## Tl2UI2Br4 [C2/m]
r2SCAN+U results
average Bader charge of Tl: 0.73 e
average Bader charge of U: 2.18 e
average Bader charge of I: -0.58 e
average Bader charge of Br: -0.62 e